Calculated properties

Within r2SCAN+D3(BJ), 1T-S₂V (+2.25% shear strain between [11-20] and [0001]) is found to have a magnetization M of 0.33 μB/atom.
HfS₃Se₅V₃ [No. 156] (on the lattice of HfSn3S3Se5) was studied in HSE06+D3(BJ), where its magnetization M equals 0.26 μB/atom.
Within GGA-PBEsol, BaNi₂O₇Ti₂ [No. 139] (remark: not the ground state) is found to have a magnetization M of 0.30 μB/atom.
MnS₂ [No. 166] (+3.6% biaxial strain in the (0001) plane) was studied in optB88-vdW, where its magnetization M equals 1.00 μB/atom.